1. OH-terminated α-cristobalite SiO2(101), 4.9 single SiOH/nm², reaction O-Ni(dmap)* + H2O → O-Ni(OH)* + Hdmap (co-reactant's ligand exchange; following O-H* + Ni(dmap)2 → O-Ni(dmap)* + Hdmap; the grafted Ni is bonded to one O of the surface; dmap = 1-dimethylamino-2-propoxo), 1.63 nm² surface cell: RPBE//r²SCAN+rVV10 (remark: r2SCAN+rVV10 missed its lab check on barriers; a higher saddle may lie on the way; the reference surface isn't in its lowest form; the reference surface relaxed to a lower form) activation energy from the adsorbed state 0.66 eV, apparent barrier referenced to separated reactants 0.31 eV, reverse activation energy from the adsorbed products 0.04 eV, Ea,overall incl. desorption (largest energy increase from any state to a later one) 0.76 eV